Simulation summary

Q: What does DFT (LDA) give for Al2PAs [P3m1] (+2% uniaxial strain along [0001])?
A: The softest optical mode frequency at q = 0 (negative if unstable) is 50.70 cm^-1 and the one-third of the trace of the high-frequency dielectric tensor is 8.923.

Task: estimate the DFT-PBEsol result for Au2Pb [Fd-3m] (+3.6% biaxial strain in the (110) plane).
Answer: softest optical mode frequency at q = 0 (negative if unstable) -27.93 cm^-1

Q: What does DFT-PBE give for Hg4SSe3 [Pm, monoclinic]?
A: The softest optical mode frequency at q = 0 (negative if unstable) is 20.07 cm^-1.

Q: What does DFT (LDA) give for TaTi [Cmmm, orthorhombic] (fixed TiW cell)?
A: The softest optical mode frequency at q = 0 (negative if unstable) is 42.58 cm^-1.

Q: What does PET-OMat-S (machine-learned potential) give for Li3Cu3PAs [P3m1]?
A: The softest optical mode frequency at q = 0 (negative if unstable) is 19.56 cm^-1.

Task: estimate the DFT-PBEsol result for defect chalcopyrite mercury gallium selenide [I-4, tetragonal] (uniaxially strained by +1.5% along [001], zero transverse strain).
Answer: softest optical mode frequency at q = 0 (negative if unstable) 49.49 cm^-1

Q: What does MACE-MPA-0+D3(BJ) (machine-learned potential) give for HfZrO4 [P2_1/c, monoclinic] (uniaxially strained by -2.25% along [001], zero transverse strain)?
A: The softest optical mode frequency at q = 0 (negative if unstable) is 81.37 cm^-1.

Q: What does PET-OMAD-S+D3(BJ) (machine-learned potential) give for Al2PSb [P3m1, trigonal] (uniaxially strained by -1.5% along [11-20], zero transverse strain)?
A: The softest optical mode frequency at q = 0 (negative if unstable) is 57.95 cm^-1.

Task: estimate the DFT (LDA) result for Na2AlBC2 [P-6m2] (at 4 GPa) (remark: doubtful).
Answer: softest optical mode frequency at q = 0 (negative if unstable) 133.4 cm^-1

Task: estimate the DFT (LDA) result for BiSbSe3 [R3m].
Answer: softest optical mode frequency at q = 0 (negative if unstable) 51.70 cm^-1

Q: What does DFT-r2SCAN give for Al3P2As [P3m1]?
A: The softest optical mode frequency at q = 0 (negative if unstable) is 83.79 cm^-1 and the one-third of the trace of the high-frequency dielectric tensor is 7.603.

Task: estimate the DFT-r2SCAN result for calcium stannate [Pm-3m, cubic] (fixed CaTiO3 cell).
Answer: softest optical mode frequency at q = 0 (negative if unstable) -72.94 cm^-1

Task: estimate the DFT-PBEsol result for orthorhombic calcium chloride [Pnnm, orthorhombic].
Answer: softest optical mode frequency at q = 0 (negative if unstable) 34.43 cm^-1, one-third of the trace of the high-frequency dielectric tensor 2.874 and isotropically averaged refractive index n(λ → ∞) 1.695
Experiment gives it a refractive index of 1.52 (at 589 nm, 298 K).

Task: estimate the WC result for hexagonal Na3Sb [P63/mmc] (-0.75% biaxial strain in the (0001) plane).
Answer: softest optical mode frequency at q = 0 (negative if unstable) 48.52 cm^-1

Q: What does PET-OMat-S (machine-learned potential) give for MnMoH [P3m1]?
A: The softest optical mode frequency at q = 0 (negative if unstable) is 152.5 cm^-1.

Q: What does rev-vdW-DF2 give for SnHgS2 [R3m]?
A: The softest optical mode frequency at q = 0 (negative if unstable) is 20.79 cm^-1.

Task: estimate the MACE-MPA-0 (machine-learned potential) result for Ni9PtRuMn [P4mm, tetragonal].
Answer: softest optical mode frequency at q = 0 (negative if unstable) 86.35 cm^-1

Q: What does PET-MAD-S 1.6 (machine-learned potential) give for GaInNAs [R3m, rhombohedral]?
A: The softest optical mode frequency at q = 0 (negative if unstable) is 76.28 cm^-1.

Q: What does optB88-vdW give for ZnCuO2 [P-4m2, tetragonal] (remark: doubtful)?
A: The softest optical mode frequency at q = 0 (negative if unstable) is 97.36 cm^-1.

Task: estimate the DFT-PBEsol result for Zn2SeTe [P3m1, trigonal] (+1.5% shear deformation between [1-100] and [0001]).
Answer: softest optical mode frequency at q = 0 (negative if unstable) 41.42 cm^-1

Task: estimate the DFT-PBE result for w-boron nitride [P6_3mc, hexagonal] (under biaxial strain of +2% in the (0001) plane).
Answer: softest optical mode frequency at q = 0 (negative if unstable) 471.1 cm^-1 and one-third of the trace of the high-frequency dielectric tensor 4.588
Measurements on unstrained BN (cubic) find an electronic permittivity of 4.5 (polycrystal, 298 K, hot-pressed compact of crystallites, infrared reflectivity oscillator analysis).

Q: What does DFT-PBEsol give for orthorhombic barium metaplumbate (-0.5% uniaxial strain parallel to [100])?
A: The softest optical mode frequency at q = 0 (negative if unstable) is 67.98 cm^-1.

Task: estimate the DFT-r2SCAN result for Ga3AsSb2 [I-4m2, tetragonal].
Answer: softest optical mode frequency at q = 0 (negative if unstable) 49.17 cm^-1

Task: estimate the MACE-MPA-0+D3(BJ) (machine-learned potential) result for PbZnCdO4 [Pmma, orthorhombic].
Answer: softest optical mode frequency at q = 0 (negative if unstable) 46.86 cm^-1